Calculated properties

time-dependent r2SCAN gives Al2 Mo9 Si1 (space group P42/mmc) a main EELS peak energy (TDDFT) of 22.9 eV.
time-dependent LDA gives Al1 Cl6 Li3 (space group R3) a main EELS peak energy (TDDFT) of 20.6 eV.
time-dependent LDA predicts that CmCl3 (space group P63/m) has a main EELS peak energy (TDDFT) of 28.6 eV.
time-dependent r2SCAN predicts that beta-Si3N4 (space group P63/m) has a main EELS peak energy (TDDFT) of 24.3 eV.